| Formula | Symmetry | System | experiment | Method | Result |
|---|---|---|---|---|---|
| MgTiO₂ | R-3m | - | - | r2SCAN | bulk modulus B 177 GPa |
| VO(PO4) | P4/n | - | VO(PO4) (phase not stated): formation enthalpy = -1658.5 kJ/mol (298 K) | r2SCAN+rVV10 | formation energy -2.5 eV/atom |
| BaBiSnF7 | P212121 | - | - | r2SCAN | net spin moment 0.0 μB per atom |
| HfTiCrMn₃ | R-3m | - | - | r2SCAN | bulk modulus B 85 GPa |
| ordered Sn₀.₈Si₀.₂ | P4₁ | - | - | r2SCAN | net spin moment 0.0 μB per atom |
| Hf₂SiO₆ | P2/c | - | - | r2SCAN | formation energy -3.5 eV/atom |
| Ti2Zn3Ge | P63/mmc | - | - | r2SCAN | net spin moment 0.0 μB per atom |
| SrMn₂P₂ | I4/mmm | - | - | r2SCAN+rVV10 | site magnetic moment (max.) 3.60 μB; magnetization 0.00 T; energy of the lowest non-ferromagnetic order relative to the ferromagnetic state -441 meV per magnetic atom |
| Nb₂Mn₄Al₃C₃ | Cmcm | - | - | r2SCAN | net spin moment 0.0 μB per atom |
| HfCrSn2 | Cmmm | - | - | r2SCAN | site magnetic moment (max.) 3.02 μB; magnetization 0.00 T; absolute spin polarisation at the Fermi level 0.00 %; energy of the lowest non-ferromagnetic order relative to the ferromagnetic state -186 meV per magnetic atom |
| Zr₅Os₃C(110) | P4/mmm | - | - | r2SCAN | surface energy γ 2.1 J/m2 |
| La₂SbO₅ | P-1 | - | - | r2SCAN+rVV10 | volume 16 Å3/atom |
| U₃N₅ | P2₁/c | - | - | r2SCAN | theoretical electronic band gap 0.0 eV |
| FeCo₂Rh₂(100) | P4/m | - | - | r2SCAN | surface energy γ 2.3 J/m2 |
| Al₂WO₅ | P-1 | - | - | r2SCAN | volume 11 Å3/atom |
| Al₂ZrN₃ | P3m1 | - | - | r2SCAN | net spin moment 0.0 μB per atom |
| Li₂MoTcO₆ | R3 | - | - | r2SCAN+U | rigidity modulus 100 GPa; Young's modulus of elasticity 244 GPa |
| WBi | Cmce | - | - | r2SCAN+rVV10 | ρ 13.37 g/cm³; formation energy with respect to competing phases 78 meV/atom; cohesive energy (E_coh) 5.39 eV/atom; N(EF) 0.31 per eV per atom |
| ZnIn₂SnO₆ | Ibca | - | - | r2SCAN+rVV10 | volume 12 Å3/atom |
| Ba₄ZnScRuMoO₁₂ | Pmmn | - | - | HSE06+D3 | theoretical electronic band gap 2.6 eV |
| Bi₂NiHfO₆ | P2₁/c | - | - | r2SCAN+U+rVV10 | formation energy -2.1 eV/atom |
| Mo4Te3 | Cccm | - | - | r2SCAN+rVV10 | volume 23 Å3/atom |
| FeTe2 | C2/m | (001) surface | - | r2SCAN+rVV10 | surface energy γ 0.2 J/m2 |
| BaFe2TeO6 | Cmc21 | - | - | r2SCAN | ρ 5.77 g/cm³; formation energy with respect to competing phases 53 meV/atom; cohesive energy (E_coh) 4.91 eV/atom |